First-principles data

orthorhombic PbSrO2 (Pmmn, no. 59) was studied in r2SCAN+rVV10 (remark: doubtful), where its directional harmonic mean hole mass ⟨1/m_h*⟩⁻¹ equals 1.451 m0. NaTlS (P4/nmm) was studied in DFT-HSE06 (remark: doubtful), where its directional harmonic mean hole mass ⟨1/m_h*⟩⁻¹ equals 1.411 m0. Within r2SCAN+D3(BJ), monoclinic In6TeS5 (Cm, no. 8) is found to have a directional harmonic mean hole mass ⟨1/m_h*⟩⁻¹ of 0.331 m0, a largest normal-mode wavenumber at the simulation cell's Brillouin-zone center of 305.1 1/cm and a mixing energy relative to InTe and InS in the R-3m structure of 12.64 meV/atom. rhombohedral AlGa2B2N5 (R3m, no. 160) was studied in DFT-r2SCAN, where its directional harmonic mean hole mass ⟨1/m_h*⟩⁻¹ equals 0.610 m0. Within DFT-r2SCAN, rhombohedral AuK5Sb2 (R-3m, no. 166) (remark: doubtful) is found to have a directional harmonic mean hole mass ⟨1/m_h*⟩⁻¹ of 0.957 m0. Sr4CaO5 (I4/m) was studied in r2SCAN+D3(BJ), where its directional harmonic mean hole mass ⟨1/m_h*⟩⁻¹ equals 0.901 m0. Within optB86b-vdW, triclinic H4MgCdO4 (P1, no. 1) (remark: doubtful) is found to have a directional harmonic mean hole mass ⟨1/m_h*⟩⁻¹ of 1.244 m0. monoclinic Ca2O2BrCl (C2/m, no. 12) was studied in HSE06+D3(BJ) (remark: doubtful), where its directional harmonic mean hole mass ⟨1/m_h*⟩⁻¹ equals 1.714 m0. orthorhombic Cu2BeBr2Cl2 (Fmm2, no. 42) was studied in GFN1-xTB (tight binding) (remark: doubtful), where its directional harmonic mean hole mass ⟨1/m_h*⟩⁻¹ equals 3.053 m0. Mg5ZnSe2Te4 (P3m1) was studied in vdW-DF-C09, where its directional harmonic mean hole mass ⟨1/m_h*⟩⁻¹ equals 0.428 m0. tetragonal K2Cs2OBr2 (I4/mmm, no. 139) was studied in MS-B86bl (remark: doubtful), where its directional harmonic mean hole mass ⟨1/m_h*⟩⁻¹ equals 2.238 m0. monoclinic AlRbTe2 (C2/c, no. 15) was studied in DFT-r2SCAN, where its directional harmonic mean hole mass ⟨1/m_h*⟩⁻¹ equals 0.824 m0. monoclinic ZnNaKS2 (C2/c, no. 15) was studied in DFT-PBEsol, where its directional harmonic mean hole mass ⟨1/m_h*⟩⁻¹ equals 1.049 m0. Within mBEEF, hexagonal InYS2 (P63/mmc, no. 194) is found to have a directional harmonic mean hole mass ⟨1/m_h*⟩⁻¹ of 0.348 m0. tetragonal MgWO4 (magnesium wolframate) (I41/a, no. 88) was studied in LDA+U (remark: doubtful), where its directional harmonic mean hole mass ⟨1/m_h*⟩⁻¹ equals 1.879 m0. Within r2SCAN+D3(BJ), tetragonal Fr2AsOF5 (I4mm, no. 107) (remark: doubtful) is found to have a directional harmonic mean hole mass ⟨1/m_h*⟩⁻¹ of 2.809 m0. Within DFT-r2SCAN, KLuO2 (P63/mmc) is found to have a directional harmonic mean hole mass ⟨1/m_h*⟩⁻¹ of 1.303 m0. Within r2SCAN+rVV10, PbGe3O8 (P2/m) is found to have a directional harmonic mean hole mass ⟨1/m_h*⟩⁻¹ of 2.238 m0. Within DFT-PBEsol, trigonal Zn5Cd3S8 (P3m1, no. 156) is found to have a directional harmonic mean hole mass ⟨1/m_h*⟩⁻¹ of 0.524 m0, a modulus of rigidity (Hill average) of 25.72 GPa, a Young's modulus (Voigt–Reuss–Hill average) of 68.74 GPa, a C11 of 103.7 GPa and a C12 of 53.56 GPa. rhombohedral ZnMgKBO3Cl2 (R3, no. 146) was studied in DFT-PBEsol, where its directional harmonic mean hole mass ⟨1/m_h*⟩⁻¹ equals 2.709 m0, its modulus of rigidity (Hill average) equals 13.97 GPa, its Young's modulus (Voigt–Reuss–Hill average) equals 36.44 GPa, its largest normal-mode wavenumber at the simulation cell's Brillouin-zone center equals 1260 1/cm, its mixing energy relative to KZn2BO3Cl2 and KMg2BO3Cl2 in the R32 structure equals -1.817 meV/atom and its Poisson's ratio (Voigt–Reuss–Hill average) equals 0.305. Within MS0, trigonal YCsSe2 (P-3m1, no. 164) is found to have a directional harmonic mean hole mass ⟨1/m_h*⟩⁻¹ of 0.527 m0. rhombohedral In2SeS (R3m, no. 160) was studied in PBEsol+D3, where its directional harmonic mean hole mass ⟨1/m_h*⟩⁻¹ equals 0.154 m0, its modulus of rigidity (Hill average) equals 19.24 GPa, its Young's modulus (Voigt–Reuss–Hill average) equals 49.13 GPa, its C11 equals 74.40 GPa and its C12 equals 27.20 GPa. Rb2LiAgThO4 (Cm) was studied in HSE12 (remark: doubtful), where its directional harmonic mean hole mass ⟨1/m_h*⟩⁻¹ equals 3.070 m0. rhombohedral HgSnSe2 (R3m, no. 160) was studied in TPSS, where its directional harmonic mean hole mass ⟨1/m_h*⟩⁻¹ equals 1.060 m0.